At the learned potential, on a structure that it relaxed and DFT didn't level, Ta7Zr9N24(40-41) surface (R-3) (slab: large) shows an oxygen adsorption energy predicted by a machine-learning interatomic potential on a structure optimised by the potential rather than by DFT of 1.53 eV.

According to learned potential, on a structure that it relaxed and DFT didn't, the (0001) surface of NaTa2N3 (P-3m1) has an oxygen adsorption energy predicted by a machine-learning interatomic potential on a structure optimised by the potential rather than by DFT of 1.93 eV.

According to learned potential, on a structure that it relaxed and DFT didn't, Pd7Fe2(2-1-11) surface (P-31m) (slab: large) has an oxygen adsorption energy predicted by a machine-learning interatomic potential on a structure optimised by the potential rather than by DFT of 0.37 eV.

At the learned potential, on a structure that it relaxed and DFT didn't level, the (010) surface of W7N8 (Cmmm) (slab: large) shows an oxygen adsorption energy predicted by a machine-learning interatomic potential on a structure optimised by the potential rather than by DFT of 0.30 eV.